DFT results

Formula & Symmetry & Functional & Remark & Mixing enthalpy with respect to C2/m Zr$_{2}$CN and C2/m Hf$_{2}$CN [meV atom⁻¹] \\
\hline
Hf$_{4}$Zr$_{2}$C$_{3}$N$_{3}$ & C2/m & r2SCAN & doubtful: it includes the strain energy of another functional's geometry & 1.086 \\